Computed values

Calculations on orthorhombic platinum nickel silicide PtNiSi₂ in Pmn2₁ (+0.75% uniaxial strain along [010]) with PBE yield a lattice constant a of 3.506 Å, a b lattice parameter of 5.444 Å, a cell parameter along the c axis of 5.830 Å, a D_calc of 9.249 g/cm^3, a mean NN distance of 2.367 Å and a distance from nickel to the closest atom in its first coordination shell of 2.369 Å.
Calculations on trigonal platinum sulfide PtS₂ in P3̄m1 (+2% biaxial strain in the (0001) plane) with PBE+D3(BJ) yield a lattice constant a of 3.650 Å, a cell parameter along the c axis of 4.531 Å, a D_calc of 8.230 g/cm^3, a mean NN distance of 2.409 Å, a distance from platinum to the closest atom in its first coordination shell of 2.409 Å and a longest Pt–neighbour distance in the first coordination sphere of 2.409 Å. Experimentally, unstrained PtS2 (CdI2 type, P-3m1) has a = 3.55 Å. Experimentally, unstrained PtS2 (P-3m1) has a density of 7.66 g/cm³ (298 K).
Calculations on trigonal magnesium cadmium sulfide MgCd₅S₆ in P31m with r2SCAN yield a lattice constant a of 7.170 Å, a cell parameter along the c axis of 6.725 Å, a D_calc of 4.319 g/cm^3, a mean NN distance of 2.504 Å, a distance from magnesium to the closest atom in its first coordination shell of 2.446 Å and a longest Mg–neighbour distance in the first coordination sphere of 2.450 Å.
With PBE, we obtain for rhombohedral Cs₄V₂Ga₇ intermetallic in R3̄m a lattice constant a of 6.785 Å and a cell parameter along the c axis of 30.21 Å.
Calculations on WZ AsIn (-1% biaxial strain in the (0001) plane) with PBEsol yield a lattice constant a of 4.253 Å, a cell parameter along the c axis of 7.099 Å, a D_calc of 5.667 g/cm^3, a mean NN distance of 2.619 Å, a distance from arsenic to the closest atom in its first coordination shell of 2.619 Å and a longest As–neighbour distance in the first coordination sphere of 2.638 Å. In the lab, unstrained AsIn (wurtzite, P63mc) shows a = 4.274 Å. In the lab, unstrained AsIn (zincblende, F-43m) shows a density of 5.67 g/cm³ (300 K).
With PBEsol, we obtain for trigonal GaInPSb in P3m1 a lattice constant a of 4.199 Å, a cell parameter along the c axis of 7.069 Å, a D_calc of 5.189 g/cm^3 and a mean NN distance of 2.551 Å.
With r2SCAN, we obtain for tetragonal Au₂CdS₄Si in I4̄2m (at 4 GPa) a lattice constant a of 5.529 Å, a cell parameter along the c axis of 10.90 Å, a D_calc of 6.603 g/cm^3, a mean NN distance of 2.257 Å and an average of the 4 shortest interatomic distances from the Cd site of 2.529 Å.
Calculations on Mo2S3 in P21/m (-1.2% biaxial strain in the (100) plane) with PBE yield a lattice constant a of 6.194 Å, a b lattice parameter of 3.168 Å, a cell parameter along the c axis of 8.566 Å, a D_calc of 5.829 g/cm^3, a mean NN distance of 2.390 Å and a distance from molybdenum to the closest atom in its first coordination shell of 2.335 Å. When unstrained Mo2S3 (monoclinic, P21/m) is measured, the density is 5.91 g/cm³.